Calculated properties

Task: estimate the transition-state theory on optB88-vdW//r2SCAN+rVV10 (no better than guessing on published processes) result for the initial uptake of bis(cyclopentadienyl)ruthenium after the inhibitor 3-hexyne (100 Pa; a full layer wherever it stays) on clean TiN(100) vs. a-SiO<sub>2</sub> with 4.1 OH/nm² (10 Pa precursor partial pressure) (remark: r2SCAN+rVV10 missed its lab check on sticking probabilities; first steps on ideal surfaces, not a film's selectivity; one patch of a glass that a learned potential made; the slab has a lower form; this approach missed its lab check on selectivity; uptake on TiN(100) is rough).
Answer: log₁₀ of the uptake-rate ratio of TiN(100) to SiO<sub>2</sub> at 150 °C -14.6, log₁₀ of the uptake-rate ratio of TiN(100) to SiO<sub>2</sub> at 250 °C -12.6 and log₁₀ of the uptake-rate ratio of TiN(100) to SiO<sub>2</sub> at 350 °C -11.2